DFT results

Task: estimate the DFT (LDA) result for SnCdSeTe (space group R3m) (on the lattice of SnGeSeTe).
Answer: lowest optical phonon at the zone centre (negative if imaginary) 67.78 cm⁻¹

Q: What does GFN1-xTB (tight binding) give for In₃PAs₂ (space group No. 119)?
A: The lowest optical phonon at the zone centre (negative if imaginary) is 23.70 cm⁻¹.

Task: estimate the PET-OMat-S (machine-learned potential) result for PbSi₅N₈ (space group No. 166).
Answer: lowest optical phonon at the zone centre (negative if imaginary) 126.8 cm⁻¹

Task: estimate the rev-vdW-DF2 result for BaSnO₂ (space group No. 99).
Answer: lowest optical phonon at the zone centre (negative if imaginary) 127.6 cm⁻¹

Task: estimate the DFT (LDA) result for SnSi₃ (space group No. 156).
Answer: lowest optical phonon at the zone centre (negative if imaginary) 66.30 cm⁻¹

Task: estimate the SevenNet-0 (machine-learned potential) result for Fe₆PtNi (space group No. 123) (remark: doubtful: it relaxed to a cell whose proportions differ from the given one's by over 8%).
Answer: lowest optical phonon at the zone centre (negative if imaginary) -53.43 cm⁻¹

Task: estimate the PET-OMat-S (machine-learned potential) result for Mg2In3As3 (space group P4mm) (remark: doubtful: it relaxed to a cell whose proportions differ from the given one's by over 8%).
Answer: lowest optical phonon at the zone centre (negative if imaginary) 24.02 cm⁻¹

Task: estimate the Stillinger-Weber (force field) result for Hg2Zn2STe3 (space group Pm).
Answer: lowest optical phonon at the zone centre (negative if imaginary) 32.10 cm⁻¹